DFT results

* α-cristobalite SiO2(101) with 4.9 NH2 per nm², etch step (*O)2SiF2 + HF(g) + HF(g) → (*O)SiF3 + *OH + HF(g) (HF breaking the Si-O back bond, with a second HF as the proton's relay; once the site has reacted with 1 HF), 1.63 nm² cell: RPBE//r2SCAN+rVV10 (remark: r2SCAN+rVV10 missed its lab check on barriers; a higher saddle may lie on the way; the surface is metastable, as it has a lower form) activation barrier (from the adsorbed state) 1.64 eV, transition-state energy (relative to the separated reactants) 0.98 eV, reverse barrier (from the adsorbed products) 0.92 eV